First-principles data

Crystal & Space group & Case & Functional & Volume [Å³ per atom] \\
\hline
CrCuTe$_{4}$ & P2/m, No. 10 & -1.5% (100) biaxial strain & r²SCAN & 26.4 \\
BaTiP$_{2}$S$_{8}$ & P$\bar{3}$, No. 147 & - & vdW-DF-C09 & 20.9 \\